DD-r2SCAN run on zincblende gallium monophosphide, O–Mg defect pair (O_P–Mg_Ga), in its lowest form at each charge (remark: not checked against measurements) finished: defect relaxation volume for q = 0 = -13.0 Å^3, rate of change of formation energy with (001) in-plane biaxial tensile strain at charge 0 = 84 meV/%, lowest slope of formation energy vs. tensile strain among defect orientations, uniaxial stress along [110], charge 0 = 35 meV/%, strain sensitivity of the defect formation energy under [110] uniaxial tensile stress, signed maximum over orientations (q = 0) = 48 meV/%
HSE06 hybrid DFT run on diamond cubic elemental silicon, Zn–Sn defect pair (Zn_Si–Sn_Si), in its lowest form at each charge finished: relaxation volume for q = -1, E_F at the VBM = 13.3 Å^3, relaxation volume of the defect with charge -1, electron chemical potential at the CBM = 16.2 Å^3, dE_f/dε_∥ ((001) biaxial strain, tension positive, charge state -1, E_F = E_VBM) = -102 meV/%, dE_f/dε for uniaxial stress ∥ [110] (ε > 0 in tension, q = -1, E_F = E_VBM, min. over orientations) = -79 meV/%, maximum strain derivative of the defect formation energy over orientations, uniaxial tension along [110], charge state -1, Fermi level at the VBM = -17 meV/%